self-trapped holes (a peroxide at charge +2) in amorphous InGaZnO4 (cooled at 270 K/ps)
functional: HISS
remark: a learned potential made the glass; not checked against measurements, and a related check on crystals missed
standard deviation among valence-band-edge sites of the +2/0 charge-state transition level: 0.23 eV
VBM-referenced (+2/0) transition level standard deviation over sites at the upper edge of the valence band: 0.25 eV